According to r²SCAN, the (112) face of NiIr₃ (I4/mmm, tetragonal) has an E_surf of 2.37 J m⁻².

According to r²SCAN, In₃TeS₃ (I4̄3m, cubic) has a ρ_calc of 5.51 g/cm³, an energy above the lowest-energy combination of other phases of 71 meV atom⁻¹, a cohesive energy of the solid of 3.23 eV per atom and an electronic DOS g(EF) of 0.24 per eV per atom.

At the r²SCAN level, La2Pt6Al (R-3m) shows a magnetic moment per atom of 0.00 μ_B/atom.

At the r²SCAN level, interstitial F in Hf5Al2C3 (R-3m) shows an Eb of one added F atom of 3.81 eV, a V(host + one F atom) − V(host) of 2.7 Å³ and a M_tot(host cell + one F atom) − M_tot(host cell) of 0.00 μB.

According to r²SCAN, HoPt₇ (Fm3̄m, cubic) has a formation energy of -0.55 eV per atom.

At the r²SCAN level, Cr₃Si (Pm3̄n, cubic) shows a magnetic moment per atom of 0.00 μ_B/atom.

At the GGA-PBEsol level, the (100) face of Nb₃Ge₂ (P4/mbm, tetragonal) shows a work function Φ of 3.95 eV.

At the DD-RSH-CAM with spin-orbit coupling level, Mg₂Cd₃TeS₄ (I4̄m2, tetragonal) shows a computed bandgap difference (lowest direct − fundamental, DD-RSH-CAM) of 0.00 eV.

At the r²SCAN level, SrIr₂In₅ (Immm, orthorhombic) shows a formation energy of -0.39 eV per atom.

According to HSE, natisite-type Na₂TiGeO₅ has a formation energy of -2.32 eV per atom.

According to HSE06, as a correction to r2SCAN+U, the (0001) face of NiAsO₃ (P3̄1m, trigonal) (against: GaAs) has a HSE06 ionization potential of 6.34 eV and an electron affinity (EA) from the HSE06 hybrid functional of 2.97 eV.

At the DFT-LDA level, CuAl5 (P4/mmm) shows a bulk modulus K of 98 GPa.

According to r²SCAN, AuCr₇N₁₆ (Amm2, orthorhombic) has a computed band gap of 0.00 eV.

According to r2SCAN+rVV10, the (101) face of Al₂SeS₂ (I4₁md, tetragonal) (remark: may be polar) has an E_surf of 0.73 J m⁻².

According to r²SCAN, the (110) face of HfIrCu (Cmcm, orthorhombic) has a work function Φ of 4.20 eV.

At the DD-RSH-CAM with spin-orbit coupling level, Cu₂HfSe₃ (C2/m, monoclinic) shows a computed bandgap difference (lowest direct − fundamental, DD-RSH-CAM) of 0.27 eV.